## FE PbTiO₃ (tetragonal, P4mm, (001) orientation) between the O-terminated (110) faces of two IrO₂ electrodes shorted together, 11 cation planes thick, ending in PbO, rutile IrO2 strained to fit the film, single domain, at the interface that the polarization points away from
r²SCAN+rVV10 results
remark: not checked against measurements; an electrode reconstructed; an interface reacted
areal density of contacts from the film's O to the electrode's Ir: 6.6 per nm²
shortest length of contacts from the film's O to the electrode's Ir: 1.94 Å
mean length of contacts from the film's O to the electrode's Ir: 1.99 Å
areal density of contacts from the film's Pb to the electrode's O: 6.6 per nm²
shortest length of contacts from the film's Pb to the electrode's O: 2.16 Å
mean length of contacts from the film's Pb to the electrode's O: 2.38 Å

## rutile TiO2 with 1 S for O in 16 formula units, stress-free, space group Fmm2, the ideal rutile cell's axes a ≤ b
LDA results
remark: not checked against measurements; the rutile cell can't hold a distortion that may lower it
lattice constant a: 4.600 Å
lattice constant b: 4.600 Å
lattice constant c: 2.932 Å
volume per formula unit: 31.01 Å³
largest deviation of a cell angle from 90°: 1.5 degrees

## β-Si3N4 (P63/m), O on N's site next to interstitial H, on the N site with 3 Si neighbours at a mean 1.73 Å, net spin 0 μB at charge +2 and 1 μB at charge +1
HISS results
remark: one charge is never the lowest (negative U); the pair isn't bound at some charges; this method missed its lab check
transition level above valence band (+2/+1): 4.57 eV
transition level below conduction band (+2/+1): 2.05 eV

## 3.12 cat.% Ca-doped tetragonal Hf₀.₅Zr₀.₅O₂ (P42/nmc) with 1.56% compensating plus 1.56% uncompensated vacancies on the O sites, unstressed, disorder represented by a single Zr₁₆Hf₁₅CaO₆₂ quasirandom cell
r²SCAN+rVV10 results
remark: not checked against measurements
mean optical permittivity: 5.08

## amorphous oxide of In and Ga in the atomic ratio 2:1, In atom (bonded to 5 O; 2.72 Å from the defect) at an O vacancy (charge 0; the missing O was bonded to 4 In; nearest metals In at 1.8 Å, In at 2.1 Å, In at 2.3 Å, In at 2.7 Å and Ga at 3.7 Å)
LAK on r²SCAN geometries results
remark: such values missed their lab check, which had only other elements; a learned potential made the glass
quadrupole coupling C_Q of ¹¹⁵In: -382 MHz

## BP (F-43m) with Te on 6.25% of the P sites (2.7×10²¹ cm⁻³), periodic array of neutral dopants, at the undoped r2SCAN lattice, no spin-orbit coupling
HSE06 on r²SCAN geometries results
remark: this method missed its lab check
calculated change in the band gap (undoped host with as many electrons in jellium): -0.070 eV
optical effective mass (undoped host with as many electrons in jellium): 0.426 m_e
unscreened plasma energy (undoped host with as many electrons in jellium): 2.95 eV

## isolated Co adatom on a pseudomorphic Pt monolayer on Ir(111)
r²SCAN+rVV10 results
remark: not checked against measurements; the added element's arrangement is assumed
hopping diffusion barrier in the easiest direction: 0.127 eV

## substitutional Ta on Ru sites at the RuAl(110)/TiN(111) interface (Ti-terminated TiN), solute occupying the most compressed Ru site, one per 1.64 nm², surface cells matched 13:21, rotated by 11.3°, TiN strained 1.7% and -1.2%
r²SCAN results
remark: not checked against measurements; an idealized interface, with no sites tried inside the TiN
segregation energy from a substitutional site in bulk RuAl (negative if bound): 0.49 eV

## Si, In on a lattice site paired with an interstitial Cr atom, charge +1, spin 2, about Cs symmetry, nucleus: Si with 3 Si at 2.34 to 2.37 Å, 1 In at 2.58 Å and 1 Cr at 2.85 Å, 2.85 Å from the atom with the most spin
HSE06 results
remark: the isotropic part lacks core polarization
principal ²⁹Si hyperfine value (smallest in size): -3.35 MHz
principal ²⁹Si hyperfine value (middle in size): -3.49 MHz
principal ²⁹Si hyperfine value (largest in size): -8.80 MHz

## single chromium atom on the (100) face of platinum
transition-state theory on RPBE with r²SCAN+rVV10's prefactor results
remark: the same calculation in r2SCAN+rVV10 missed its lab check on barriers; the prefactor is assumed, and may be tenfold off
rate per path of exchange with a surface atom (25 °C): 1.3e+06 s⁻¹
rate per path of exchange with a surface atom (100 °C): 2.6e+07 s⁻¹
rate per path of exchange with a surface atom (250 °C): 8.1e+08 s⁻¹
rate per path of exchange with a surface atom (400 °C): 5.4e+09 s⁻¹

## HCl-adsorbed hydroxylated hexagonal La₂O₃(0001) (3.3 HCl nm⁻², rearranged OH termination), surface unit cell of 1.20 nm²
HSE06//r²SCAN+rVV10 results
remark: a rebuilt layer, which a real surface needn't reach
shift of the vacuum level from the unmodified surface (against the potential deep in the slab): 1.58 eV

## hydrolytic cleavage of the silicon–oxygen bond of the SiGe model compound SiH(GeH₃)₂-OH by H2O in an aqueous medium, 3 additional explicit water molecules, pure water, associative mechanism
LC-ωPBE-D3(BJ)/SMD//B3LYP-D4 results
remark: this method missed its lab check
Gibbs energy barrier at 25 °C (largest rise from the reactants or any minimum reached first): 96.3 kJ/mol
log10 of the Eyring rate per bond in s⁻¹ (25 °C, in pure water): -4.1

## elementary step cyclo[C(CH₂)CHCHCHCH]* → cyclo[C(CH)CHCHCHCH]* + H* on the Hf/N-terminated HfN(100) surface
harmonic transition-state theory on r²SCAN+rVV10//rev-vdW-DF2 results
remark: the same calculation in rev-vdW-DF2 missed its lab check on barriers
log10 of the forward rate constant in s⁻¹ (200 °C): -5.2
log10 of the forward rate constant in s⁻¹ (300 °C): -2.1
log10 of the forward rate constant in s⁻¹ (400 °C): 0.1
log10 of the backward rate constant in s⁻¹ (300 °C, per site at unit coverages): 2.9
log10 of the reaction probability per collision from the gas (300 °C): 0.0

## MgO, C substituting for O, total magnetization (μB): 1 for q = +3, 2 for q = +2, metastable minimum for q = +2
DD-r²SCAN + one-dimensional multiphonon theory with HSE06 coupling results
remark: it has rearranged away from the named sites; one charge is never the lowest (negative U); from an extrapolated curve; such values missed their lab check badly, and real capture can be far faster
direct multiphonon capture cross-section at 300 K (electron capture at charge +3): 3.2e-18 cm²

## Si3Ge (P-4m2) with C on 1.56% of the Ge sites (1.9×10²⁰ cm⁻³), ordered alloy, periodic array of neutral dopants, at the undoped r2SCAN lattice, no spin-orbit coupling
TASK on r²SCAN geometries results
remark: not checked against measurements
shift of the valence band edge on doping (aligned at the host's cores): -0.005 eV
spectral weight kept by the valence band edge: 98 %
share of the valence band edge on C: 0.3 %
shift of the conduction band edge on doping (aligned at the host's cores): 0.001 eV
spectral weight kept by the conduction band edge: 98 %
share of the conduction band edge on C: 0.6 %

## free-standing (101) slab of tetragonal (P42/nmc) ZrO₂ with 6 cation layers, orientation given for a 3.6 × 3.6 × 5.2 Å bulk cell, uncapped, samarium doping in the outermost cation plane, 2 Sm in place of Zr with 1 oxygen vacancy per 45 Å² cell
PBEsol on r²SCAN+rVV10 geometries results
remark: the same calculation in r2SCAN+rVV10 missed its lab check; the doped film is only metastable with the dopants in the middle
segregation energy from the film's middle (negative if favorable): -0.554 eV per Sm